Simulation summary

We ran DFT (PBEsol) on 2H-AgCoO2 and found that its calculated smallest direct gap is 0.418 eV. When Al1 Cu1 Te2 [P3m1] (ε_biax = +1% in the (0001) plane) is calculated with DFT-LDA, the lowest optical phonon at the zone centre (negative if imaginary) is 30.68 cm⁻¹.